{"formula": "Li2CdPbBr6", "sg": "#146", "xc": "optB88-vdW", "volume per atom [Å^3/atom]": 28.3}
{"formula": "ordered Hg0.8Zn0.2S", "sg": "#119", "case": "uniaxial [100] strain of -0.5%", "xc": "Stillinger-Weber (force field)", "volume per atom [Å^3/atom]": 23.9}
{"formula": "MgCN2", "sg": "#166", "case": "uniaxial [0001] strain of +2%", "xc": "PET-MAD-S 1.6 (machine-learned potential)", "volume per atom [Å^3/atom]": 11.0}
{"formula": "Ba3As2P4N8O6", "sg": "P-1", "case": "+1.2% uniaxial strain along [001]", "xc": "PBEsol", "volume per atom [Å^3/atom]": 13.6}